At the PET-MAD-S 1.6 (machine-learned potential) level, SrMgS2 [R-3m] (under uniaxial strain of -1% in the [11-20] direction) shows a lowest zone-center optical phonon frequency (negative if imaginary) of 134.9 1/cm.
According to rigid-ion Morse (force field), anatase TiO2 has a lowest zone-center optical phonon frequency (negative if imaginary) of 258.0 1/cm.
At the PET-OMAD-S (machine-learned potential) level, BiSbSe3 [Immm] shows a lowest zone-center optical phonon frequency (negative if imaginary) of -51.15 1/cm.
According to CHGNet 0.3.0 (machine-learned potential), half-Heusler ScPtSb [F-43m] has a lowest zone-center optical phonon frequency (negative if imaginary) of 63.40 1/cm.
At the PBEsol level, B2AsSb [P3m1] (-2.4% biaxial strain in the (0001) plane, other dimensions held) shows a lowest zone-center optical phonon frequency (negative if imaginary) of 104.0 1/cm.
At the PBEsol level, a 2D sheet of ScSb3SeTe5 shows a lowest zone-center optical phonon frequency (negative if imaginary) of 43.63 1/cm.
According to PET-OMat-S (machine-learned potential), hcp Li (strained +3.6% in shear between [11-20] and [1-100]) has a lowest zone-center optical phonon frequency (negative if imaginary) of 129.4 1/cm.
According to MACE-MPA-0 (machine-learned potential), hcp Mg (under biaxial strain of -3.6% in the (11-20) plane) has a lowest zone-center optical phonon frequency (negative if imaginary) of 118.8 1/cm.
At the SevenNet-l3i5+D3(BJ) (machine-learned potential) level, WMoS2Se2 [Pm] (-4.5% biaxial strain in the (001) plane, other dimensions held) shows a lowest zone-center optical phonon frequency (negative if imaginary) of 111.0 1/cm.
At the PBEsol level, TaNSe [P2_1/c] shows a lowest zone-center optical phonon frequency (negative if imaginary) of 89.84 1/cm.
At the PET-OMAD-S (machine-learned potential) level, Na4MgCd [I422] shows a lowest zone-center optical phonon frequency (negative if imaginary) of 59.84 1/cm.
At the PBE level, Cu2NiO3 [P4_2/mmc] shows a lowest zone-center optical phonon frequency (negative if imaginary) of 28.49 1/cm.